DFT results

thermal ALD of iridium from (1,3-butadiene)(cyclopentadienyl)iridium and N2O on Ir(111) (doses: 10 Pa for 2 s then 100 Pa for 10 s, with 5 s purges) was studied in a mean-field microkinetic model on r2SCAN+rVV10//rev-vdW-DF2 (worse than guessing on published processes) (remark: this model missed its lab check; the model has no sink for the precursor's carbon, so any that stays limits growth), where its lowest temperature of the ALD window (scanned from 50 to 400 °C) equals 325 °C.
Within a mean-field microkinetic model on r2SCAN+rVV10//rev-vdW-DF2 (worse than guessing on published processes), thermal atomic layer deposition of ruthenium on the Ru(0001) surface using Ru(acac)2(CO)2 followed by O3 and then H2 (doses: 10 Pa for 2 s then 100 Pa for 10 s then 100 Pa for 10 s, with 5 s purges, acac: acetylacetonate) (remark: this model missed its lab check; the model has no sink for the precursor's carbon, so any that stays limits growth) is found to have a lowest temperature of the ALD window (scanned from 50 to 400 °C) of 150 °C.
thermal ALD of Rh on Rh(111) using Rh(Me-amd)(CO)2 and N2H4 (doses: 10 Pa for 2 s then 100 Pa for 10 s, with 5 s purges, Me-amd: N,N'-dimethylacetamidinate) was studied in a mean-field microkinetic model on r2SCAN+rVV10//rev-vdW-DF2 (worse than guessing on published processes) (remark: this model missed its lab check; the model has no sink for the precursor's carbon, so any that stays limits growth; the slab's lower magnetic state isn't used; near this end, the cycles swing, perhaps falsely, and their mean is taken), where its lowest temperature of the ALD window (scanned from 50 to 400 °C) equals 300 °C.